* Mg2La (P63/mmc), Al substituting for Mg (site 1 of 2), 1 in 24: PET-OMat-S (machine-learned potential) substitution energy -0.52 eV
* P, As substituting for P in a sheet, 1 in 48: DFT-PBEsol substitution energy 0.22 eV